r2SCAN+rVV10 predicts that a surface Pt atom (bonded to 9 Pt, and to Mo of the adsorbate; level with the adsorbate-free surface's top heavy atom) beside the adsorbed product of the step MoO2Cl2 → MoOCl2* + O* on bare Pt(111) slab (θ = 0.94 nm⁻²) (remark: the program warned about the relaxation's electronic state; the product may have lower forms) has a shortest Pt–Pt bond of 2.74 angstrom, a longest Pt–Pt bond length of 2.80 angstrom and a substrate–adsorbate bond distance d(Pt–Mo) of 3.00 angstrom.